r2SCAN meta-GGA gives Ti₃TaFe₈ (space group R3m, no. 160) a theoretical fundamental gap including spin–orbit effects of 0.00 eV.
r2SCAN meta-GGA gives Mg₂VPd₉ (space group P4/mmm, no. 123) a log-log slope of magnetic moment versus volume of 1.90 and a bulk modulus under hydrostatic loading of 155 GPa.
r2SCAN meta-GGA predicts that Hf₃FeN (space group Cmcm, no. 63) has a density of states at the Fermi level of 0.57 per eV per atom.
r²SCAN+rVV10 gives C₆H₁₀Cl₂CuN₁₄ (space group P2₁/c, no. 14) a magnitude of the Cl quadrupole coupling constant of 25.7 MHz and a Cl NQR frequency ν_NQR (highest line) of 12.9 MHz.
r2SCAN meta-GGA predicts that TiFeCoSi (space group F-43m, no. 216) has a modulus of elasticity in shear of 128 GPa, a modulus of elasticity of 319 GPa, a Poisson's ratio of 0.25, a ρ_calc of 6.83 g/cm³, a bulk modulus under hydrostatic loading of 210 GPa and a universal elastic anisotropy index of 0.05.
r2SCAN meta-GGA predicts that TiTaC₂ (space group P4/mmm, no. 123) has a position of the reflectivity dip of 570 nm and a reflectance R(λ_dip) of 32 %.
r²SCAN+rVV10 predicts that La₅S₆ (space group C2/m, no. 12) has a PDOS(E_F) of lanthanum 5d orbitals per eV per atom of La of 0.78, a PDOS(E_F) of lanthanum 4f orbitals per eV per atom of La of 0.14 and a PDOS(E_F) of sulfur 3p orbitals per eV per atom of S of 0.062.
r2SCAN meta-GGA predicts that HfZrMoPt (space group F-43m, no. 216) has a mean atoms-in-molecules (AIM) charge on Hf of 1.46 e, a mean atoms-in-molecules (AIM) charge on Zr of 1.50 e, a mean atoms-in-molecules (AIM) charge on Mo of -0.86 e and a mean atoms-in-molecules (AIM) charge on Pt of -2.10 e.
r²SCAN+rVV10 gives Cs2SbI5 (space group I4mm) an enthalpy of formation of -1.09 eV atom⁻¹.
r²SCAN+rVV10 gives CsKSrI4 (space group I4mm) an ab-plane effective electron mass of 0.38 m_e and a m_e*[001] of 0.46 m_e.
r²SCAN+rVV10 predicts that ZrSe₂IBr (space group P-1, no. 2) has a distance between nearest selenium atoms of 2.33 Å, a nearest-neighbour Zr–Br distance of 2.72 Å and a nearest-neighbour Zr–I distance of 2.97 Å.
HSE06 hybrid DFT gives Mn2TaS6 (space group C2/m) a theoretical energy gap of 0.00 eV.
r²SCAN+rVV10 predicts that Sr₂ZnSe₃ (space group Pnma, no. 62) has a hole effective mass along c of 0.82 m_e, an a-axis hole effective mass of 0.95 m_e and a m_h* along b of 2.1 m_e.
r2SCAN meta-GGA predicts that Sm₂Pt₃Ge₅ (space group Ibam, no. 72) has an enthalpy of formation of -0.87 eV atom⁻¹.
r²SCAN+rVV10 gives EuMg5Bi2Sb2 (space group P-3m1) a mean atoms-in-molecules (AIM) charge on Eu of 1.35 e, a mean atoms-in-molecules (AIM) charge on Mg of 1.54 e, a mean atoms-in-molecules (AIM) charge on Bi of -2.29 e and a mean atoms-in-molecules (AIM) charge on Sb of -2.24 e.
r²SCAN+U shifted to the HSE06 gap predicts that Magnéli phase V₄O₇ has a zero-frequency electronic refractive index of 2.78, an electronic dielectric constant of 7.71, an index of refraction at 589 nm of 3.43, a birefringence Δn at long wavelengths of 0.482, a birefringence Δn at 589 nm of 0.884 and a direct absorption edge (α = 1 μm⁻¹) of 1.69 eV.